DFT results

At the PBEsol level, monoclinic InGaPAs (Pm) (remark: doubtful: the gap is so narrow that the bands may be inverted) shows a hole mass (harmonic mean over directions) of 0.061 m_e. According to PET-OMat-S (machine-learned potential), orthorhombic WCu6Ti5 (Cmmm) (remark: without LO-TO splitting) has a top optical phonon of 299 cm⁻¹.